{"formula": "BaAg2SnSe4", "sg": "No. 23", "case": "mobile electrons", "xc": "HSE06 + spin-orbit coupling", "highest power factor over relaxation time (with a coefficient of at least 100 microvolt per K, 300 K) [×10¹⁰ W/(m K² s)]": 2.2, "highest power factor over relaxation time (with a coefficient of at least 100 microvolt per K, 600 K) [×10¹⁰ W/(m K² s)]": 7.8}
{"formula": "Zn4BeS5", "sg": "No. 119", "case": "mobile electrons", "xc": "HSE06 + spin-orbit coupling", "highest power factor over relaxation time (300 K) [×10¹⁰ W/(m K² s)]": 3.5, "highest power factor over relaxation time (600 K) [×10¹⁰ W/(m K² s)]": 12, "highest power factor over relaxation time (900 K) [×10¹⁰ W/(m K² s)]": 23}
{"formula": "Sr6Si2NF", "sg": "No. 225", "case": "holes", "xc": "HSE06 + spin-orbit coupling", "highest power factor over relaxation time (300 K) [×10¹⁰ W/(m K² s)]": 8.3, "highest power factor over relaxation time (600 K) [×10¹⁰ W/(m K² s)]": 21, "highest power factor over relaxation time (900 K) [×10¹⁰ W/(m K² s)]": 35}
{"formula": "SrAg2GeSeS3", "sg": "No. 1", "case": "mobile electrons", "xc": "r2SCAN + spin-orbit coupling", "remark": "The undoped crystal's own electrons and holes change the coefficient by 10 μV/K or more up to 10¹⁸ per cm³ at 900 K, and the second set's often at heavier doping and lower temperature too. Those values hang on the gap, and on giving electrons and holes the same relaxation time. r2SCAN usually makes a gap too narrow. HSE06 gives these bands a gap of 1.25 eV", "highest power factor over relaxation time (300 K) [×10¹⁰ W/(m K² s)]": 5.8, "highest power factor over relaxation time (600 K) [×10¹⁰ W/(m K² s)]": 18, "highest power factor over relaxation time (900 K) [×10¹⁰ W/(m K² s)]": 28}
{"formula": "BaNbF7", "sg": "No. 11", "case": "mobile electrons", "xc": "HSE06 + spin-orbit coupling", "remark": "The electrons are so heavy that they may hop rather than move in bands, which the calculation assumes", "highest power factor over relaxation time (300 K) [×10¹⁰ W/(m K² s)]": 4.6, "highest power factor over relaxation time (600 K) [×10¹⁰ W/(m K² s)]": 3.2, "highest power factor over relaxation time (900 K) [×10¹⁰ W/(m K² s)]": 2.3}
{"formula": "NiSi3P4", "sg": "I-42m", "case": "holes", "xc": "HSE06 + spin-orbit coupling", "highest power factor over relaxation time (with a coefficient of at least 100 microvolt per K, 300 K) [×10¹⁰ W/(m K² s)]": 19}
{"formula": "macedonite (lead(II) titanate)", "case": "mobile electrons", "xc": "HSE06 + spin-orbit coupling", "highest power factor over relaxation time (300 K) [×10¹⁰ W/(m K² s)]": 13, "highest power factor over relaxation time (600 K) [×10¹⁰ W/(m K² s)]": 24, "highest power factor over relaxation time (900 K) [×10¹⁰ W/(m K² s)]": 34}
{"formula": "scheelite thorium orthogermanate", "case": "holes", "xc": "r2SCAN + spin-orbit coupling", "highest power factor over relaxation time (300 K) [×10¹⁰ W/(m K² s)]": 28, "highest power factor over relaxation time (600 K) [×10¹⁰ W/(m K² s)]": 33, "highest power factor over relaxation time (900 K) [×10¹⁰ W/(m K² s)]": 34}
{"formula": "Mg4P6N12S", "sg": "No. 217", "case": "mobile electrons", "xc": "HSE06 + spin-orbit coupling", "highest power factor over relaxation time (300 K) [×10¹⁰ W/(m K² s)]": 2.8, "highest power factor over relaxation time (600 K) [×10¹⁰ W/(m K² s)]": 7.6, "highest power factor over relaxation time (900 K) [×10¹⁰ W/(m K² s)]": 15}
{"formula": "stannum indium sulfide (In4SnS8)", "sg": "No. 160", "case": "mobile electrons", "xc": "HSE06 + spin-orbit coupling", "highest power factor over relaxation time (300 K) [×10¹⁰ W/(m K² s)]": 1.6, "highest power factor over relaxation time (600 K) [×10¹⁰ W/(m K² s)]": 4.3, "highest power factor over relaxation time (900 K) [×10¹⁰ W/(m K² s)]": 7.7}
{"formula": "AgGaTe2", "sg": "I-42d", "case": "electrons", "xc": "HSE06 + spin-orbit coupling", "highest power factor over relaxation time (300 K) [×10¹⁰ W/(m K² s)]": 1.2, "highest power factor over relaxation time (600 K) [×10¹⁰ W/(m K² s)]": 7.3, "highest power factor over relaxation time (900 K) [×10¹⁰ W/(m K² s)]": 21}
{"formula": "AuAsTeO6", "sg": "P-31c", "case": "holes", "xc": "r2SCAN + spin-orbit coupling", "remark": "The undoped crystal's own electrons and holes change the coefficient by 10 μV/K or more up to 10²¹ per cm³ at 300 K, up to 10²¹ at 600 K and up to 10²¹ at 900 K, and the second set's often at heavier doping and lower temperature too. Those values, of which some even have their sign reversed, hang on the overlap, and on giving electrons and holes the same relaxation time. r2SCAN can close a real gap", "highest power factor over relaxation time (300 K) [×10¹⁰ W/(m K² s)]": 16, "highest power factor over relaxation time (600 K) [×10¹⁰ W/(m K² s)]": 11, "highest power factor over relaxation time (900 K) [×10¹⁰ W/(m K² s)]": 4.7}